DFT results

Crystal & Case & Theory & Remark & Activation energy E$_a$ for diffusion of the defect with charge +1 between 100 and 400 °C [eV] & Common logarithm of the pre-exponential diffusion constant D₀ in cm² s⁻¹, charge state +1, 100 to 400 °C \\
\hline
interstitial hydrogen in amorphous InGaZnO$_4$ quenched at 3 K/ps & 168-atom sample no. 6 & r2SCAN + transition-state theory & a learned potential made the glass; the activation energy is too high, to judge by measurements & 1.48 & -0.4 \\